compound, system, functional, remark, result
"Hg0.125Mg0.875Se0.625Te0.375/Hg0.4375Cd0.5625Se0.75Te0.25 interface, coherently strained to (001)-oriented CdSe", -, HSE06 + spin-orbit coupling, -, electron barrier from the first layer into the second -1.230 eV; hole barrier from the first layer into the second -0.570 eV; calculated first layer's gap 2.209 eV; calculated second layer's gap 0.409 eV
Im-3m Ta(110) on P-43m Cu3VSe4(110), -, r²SCAN+rVV10, -, shortest distance across 2.53 Å; interface dipole 1.34 eV
AlN(10-10)–Ti2In5 interface, -, DFT (r2SCAN), -, interface energy 1.66 J/m²
Ba on diamond(110), -, r²SCAN with HSE06 band edges, this method failed its lab check, electron barrier 3.84 eV; hole barrier 1.46 eV
rhombohedral Tl2O(0001)/hexagonal InN(0001)A heterojunction, -, r²SCAN+rVV10 with HSE06 band edges, -, valence offset (film less substrate) 0.33 eV; conduction offset (film less substrate) 0.61 eV
tetragonal AlGaAs2(100) [zincblende (110)]/orthorhombic Sr2SnS4(010) heterojunction, -, r²SCAN+rVV10 with HSE06 band edges, -, valence offset (film less substrate) 2.13 eV; conduction offset (film less substrate) 0.29 eV
"tetragonal CuInS2(103)/tetragonal CuGaSe2(103) heterojunction, lattice match 3", -, r²SCAN+rVV10 with HSE06 band edges, not checked against measurements, valence offset (film less substrate) -0.22 eV; conduction offset (film less substrate) -0.39 eV
tetragonal TiAlN2(001) [rock salt (100)]/tetragonal BaTiO3(100) stack, -, r²SCAN+rVV10, -, shortest distance across 1.97 Å; interface dipole -2.79 eV
"interfacial aluminum impurity on germanium lattice sites, NiGe(101) on Ge(111)", 1.79 × 10¹⁴ atoms per square centimeter, DFT (r2SCAN), an idealized interface; this method failed its lab check, "energy relative to the main interface site (in place of Ge, in the third atomic layer of NiGe) 0.00 eV; energy relative to the main interface site (in place of Ge, in the interior of NiGe) 0.26 eV"
In-doped type-B NiSi2/Si(111) interface (In on Si site), 1.95 × 10¹⁴ atoms per square centimeter, DFT (r2SCAN), an idealized interface; this method failed its lab check, electron barrier 0.72 eV; hole barrier 0.06 eV
hexagonal Ti(10-10)/orthorhombic RuGa2(010) stack, -, r²SCAN+rVV10, -, shortest distance across 2.50 Å; interface dipole -0.89 eV
cubic InAs(110)/tetragonal Si3Ge(112) [diamond structure (110)] heterojunction, -, r²SCAN+rVV10 with HSE06 band edges, -, valence offset (film less substrate) -0.54 eV; conduction offset (film less substrate) -1.07 eV
MgCu2-type YNi2(111) on top of trigonal BaMg2Sb2(0001), -, r²SCAN+rVV10 with HSE06 band edges, this method failed a lab check: a barrier's change between two metals on one substrate, electron barrier 0.39 eV; hole barrier 0.77 eV
diamond(001)–Al interface, -, DFT (r2SCAN), -, interface energy 3.42 J/m²
Ga2AsP(110)–Pd interface, -, DFT (r2SCAN), -, interface energy -1.72 J/m²
CsCl-type ErMg(100)/orthorhombic AlGaN2(100) [wurtzite (11-20)] stack, -, r²SCAN+rVV10, -, shortest distance across 2.13 Å; interface dipole -1.48 eV